Computed values

- InAlGa₂O₆ in R3, no. 146, neutral indium vacancy, 40 atoms/cell: PBE total magnetization of the cell 2.999 Bohr magnetons, maximum local spin moment 0.424 Bohr magnetons